Crystal, Symmetry, Method, Result
TlBe2WF8, R-3, r2SCAN+U, "sizes of spin moments (with spin-orbit coupling, W) 1.52 μB; net spin moment (with spin-orbit coupling) 2.96 μB per formula unit"
monoclinic barium lead manganese chloride BaPb₂MnCl₈, P2/m, r2SCAN+U+rVV10, "sizes of spin moments (with spin-orbit coupling, Mn) 4.50 μB"
monoclinic Tl₂ReBr₄Cl₂, C2/m, r2SCAN+rVV10, "sizes of spin moments (with spin-orbit coupling, Re) 1.74 μB"
tetragonal intermetallic Zr₄FeAu, P4/mcc, r²SCAN, "sizes of spin moments (with spin-orbit coupling, Fe) 1.27 μB"
Na3Y3NpS8, R-3m, r²SCAN, "sizes of spin moments (with spin-orbit coupling, Np) 2.77 μB"
orthorhombic strontium indium neptunium fluoride SrIn₂NpF₈, Pmmm, r²SCAN, "sizes of spin moments (with spin-orbit coupling, Np) 2.50 μB; net spin moment (with spin-orbit coupling) 2.88 μB per formula unit"
Li2MnPoO6, Pnn2, r²SCAN, "sizes of spin moments (with spin-orbit coupling, Mn) 2.44 μB"
trigonal lead copper nickel fluoride PbCuNiF₆, P3̄1c, r2SCAN+U, "sizes of spin moments (with spin-orbit coupling, Cu) 0.78 μB; sizes of spin moments (with spin-orbit coupling, Ni) 1.74 μB"
monoclinic sodium chromium protactinium sulfide Na₃Cr₂PaS₆, C2/m, r²SCAN, "sizes of spin moments (with spin-orbit coupling, Cr) 3.36 μB; sizes of spin moments (with spin-orbit coupling, Pa) 0.52 μB; net spin moment (with spin-orbit coupling) 7.94 μB per formula unit"
triclinic lithium plutonium aluminum hydride Li₂PuAlH₈, P1̄, r²SCAN, "sizes of spin moments (with spin-orbit coupling, Pu) 4.10 μB"
monoclinic rubidium iridium niobium oxide Rb₂Ir₃NbO₁₂, C2, r²SCAN, "sizes of spin moments (with spin-orbit coupling, Ir) 0.65 μB"
Ag2CoV2Te6, C2/m, r2SCAN+rVV10, "sizes of spin moments (with spin-orbit coupling, Co) 0.45 μB; sizes of spin moments (with spin-orbit coupling, V) 1.97 μB; net spin moment (with spin-orbit coupling) 3.88 μB per formula unit"